{"compound": "rubidium lithium rhodium fluoride RbLiRhF6", "space_group": "No. 149", "method": "HLE16", "net magnetic moment μ [Bohr magnetons per atom]": 0.11}
{"compound": "(11-20) intermetallic CoCuAl5 surface", "space_group": "No. 160", "system": "5.6 Å thick film", "method": "PBEsol", "net magnetic moment μ [Bohr magnetons per atom]": 0.13}
{"compound": "(10-10) intermetallic PdNiCu2 surface", "space_group": "No. 166", "system": "6.7 Å thick film", "method": "HSE06", "net magnetic moment μ [Bohr magnetons per atom]": 0.22}
{"compound": "OsHBr4Cl2", "space_group": "No. 2", "method": "HSE06+D3", "net magnetic moment μ [Bohr magnetons per atom]": 0.38}
{"compound": "Fe2Co2PtNi", "space_group": "P-3m1", "method": "r2SCAN", "net magnetic moment μ [Bohr magnetons per atom]": 1.75}
{"compound": "sodium chromium oxide Na3CrO4", "space_group": "No. 121", "method": "r²SCAN+rVV10", "net magnetic moment μ [Bohr magnetons per atom]": 0.12}
{"compound": "CoPt5Ni6", "space_group": "Immm", "method": "PBEsol", "net magnetic moment μ [Bohr magnetons per atom]": 0.61}
{"compound": "manganese vanadium platinum carbide Mn3V2PtC2", "space_group": "No. 8", "method": "PBEsol", "net magnetic moment μ [Bohr magnetons per atom]": 0.09}
{"compound": "lanthanum ruthenium iron silicide LaRuFeSi2", "space_group": "No. 119", "system": "(100) surface, 6.2 Å thick film", "method": "PBEsol", "net magnetic moment μ [Bohr magnetons per atom]": 0.29}
{"compound": "Co2Rh4Ni5", "space_group": "P-1", "method": "r2SCAN", "remark": "doubtful", "net magnetic moment μ [Bohr magnetons per atom]": 1.05}
{"compound": "strontium plutonium oxide SrPuO4", "space_group": "No. 166", "system": "(11-20) surface, 7.8 Å thick film", "method": "MS-B86bl", "net magnetic moment μ [Bohr magnetons per atom]": 0.33}
{"compound": "(001) intermetallic MnPd10 surface", "space_group": "No. 12", "system": "5.9 Å thick film", "method": "GAM", "net magnetic moment μ [Bohr magnetons per atom]": 0.54}
{"compound": "intermetallic Fe3Ir", "space_group": "No. 225", "method": "OFR2", "net magnetic moment μ [Bohr magnetons per atom]": 2.29}
{"compound": "barium iron ruthenium oxide Ba3FeRuO8", "space_group": "No. 160", "method": "HSE06", "net magnetic moment μ [Bohr magnetons per atom]": 0.46}
{"compound": "(0001) intermetallic VAu3 surface", "space_group": "No. 194", "system": "9.2 Å thick film", "method": "LDA", "remark": "not the ground state", "net magnetic moment μ [Bohr magnetons per atom]": 0.71}
{"compound": "VPt7", "space_group": "I4/mmm", "system": "(100) surface, 9.7 Å film", "method": "PBEsol", "net magnetic moment μ [Bohr magnetons per atom]": 0.05}